DFT results

crystal, system, theory, remark, d(Rh–H) [angstrom], shortest Rh-Rh bond distance [angstrom], longest Rh–Rh bond length [angstrom]
bare Rh(111), "surface Rh atom (bonded to H and 9 Rh; level with the adsorbate-free surface's top heavy atom) beside the adsorbed product of the step Pt(MeCp)Me3 → Pt(MeCp)Me2* + Me*, coverage 1.01 per nm²", r2SCAN+rVV10, the product may have lower forms, 1.92, 2.66, 2.72